Calculated properties

With r²SCAN, we obtain for SnO2 (P42/mnm) heavily doped with Hf to 1.7×10²¹ cm⁻³ (6.25% substitution of Sn) (periodic array of neutral dopants, at the undoped r2SCAN lattice) (remark: not checked against measurements) a mean stress-free linear lattice strain of 0.060 %, a stress-free strain along c of 0.019 %, an in-plane lattice strain (⊥ c) on relaxing the cell of 0.080 %, a fractional lattice constant change divided by dopant number density of 0.35 Å3 and a computed shift in band-gap energy when only the dopants' lattice strain is included of -0.019 eV.
Calculations on Se-site-doped 2H-MoSe2 (P63/mmc) with an atomic ratio As/(Se + As) of 1.56% (5.0×10²⁰ cm⁻³) (bulk layered crystal, periodic array of neutral dopants, at the undoped r2SCAN+rVV10 lattice) with r2SCAN+rVV10 (remark: not checked against measurements; rough, as the carriers share unlike valleys) yield a mean stress-free linear lattice strain of -0.125 %, a stress-free strain along c of -0.646 %, an in-plane lattice strain (⊥ c) on relaxing the cell of 0.136 %, a fractional lattice constant change divided by dopant number density of -2.48 Å3 and a computed shift in band-gap energy when only the dopants' lattice strain is included of -0.035 eV.
With r²SCAN, we obtain for bulk GaAs (F-43m) in which 1.56% of the gallium sites are occupied by carbon (impurity density 3.4×10²⁰ cm⁻³) (periodic array of neutral dopants, at the undoped r2SCAN lattice) a mean stress-free linear lattice strain of -0.210 % and a fractional lattice constant change divided by dopant number density of -6.11 Å3.
With r²SCAN, we obtain for ZnO (hexagonal, P63mc) with 2.78% Y occupancy on the Zn site (1.2×10²¹ cm⁻³) (periodic array of neutral dopants, at the undoped r2SCAN lattice) (remark: not checked against measurements) a mean stress-free linear lattice strain of 0.509 %, a stress-free strain along c of 0.258 %, an in-plane lattice strain (⊥ c) on relaxing the cell of 0.634 %, a fractional lattice constant change divided by dopant number density of 4.33 Å3 and a computed shift in band-gap energy when only the dopants' lattice strain is included of -0.018 eV.
Calculations on GaAs (space group F-43m) doped with S to 1.4×10²¹ cm⁻³ (6.25% substitution of As) (periodic array of neutral dopants, at the undoped r2SCAN lattice) with r²SCAN (remark: rough, as the carriers share unlike valleys) yield a mean stress-free linear lattice strain of 0.189 % and a fractional lattice constant change divided by dopant number density of 1.38 Å3.
With r²SCAN, we obtain for bulk InAs (F-43m) in which 3.12% of the arsenic sites are occupied by sulfur (impurity density 5.6×10²⁰ cm⁻³) (periodic array of neutral dopants, at the undoped r2SCAN+rVV10 lattice) (remark: not checked against measurements; rough, as the carriers share unlike valleys) a mean stress-free linear lattice strain of 0.099 %, a fractional lattice constant change divided by dopant number density of 1.79 Å3 and a computed shift in band-gap energy when only the dopants' lattice strain is included of -0.016 eV.
Calculations on SiGe (F-43m) with Ga on 3.12% of the Ge sites (7.3×10²⁰ cm⁻³) (ordered alloy, periodic array of neutral dopants, at the undoped r2SCAN lattice) with r²SCAN (remark: not checked against measurements) yield a mean stress-free linear lattice strain of 0.014 %, a fractional lattice constant change divided by dopant number density of 0.19 Å3 and a computed shift in band-gap energy when only the dopants' lattice strain is included of 0.001 eV.
With r²SCAN, we obtain for SnO2 (P42/mnm) heavily doped with Nb to 1.1×10²¹ cm⁻³ (4.17% substitution of Sn) (periodic array of neutral dopants, at the undoped r2SCAN lattice) (remark: not checked against measurements) a mean stress-free linear lattice strain of 0.043 %, a stress-free strain along c of 0.169 %, an in-plane lattice strain (⊥ c) on relaxing the cell of -0.020 %, a fractional lattice constant change divided by dopant number density of 0.37 Å3 and a computed shift in band-gap energy when only the dopants' lattice strain is included of -0.020 eV.